{"formula": "Bi2Sb2SeTe5", "sg": "P2/m, #10", "case": "2D form, layer number N = 1", "xc": "LDA", "IP [eV]": 5.20}
{"formula": "BrLiO4", "case": "2D form", "xc": "HSE06", "IP [eV]": 9.69}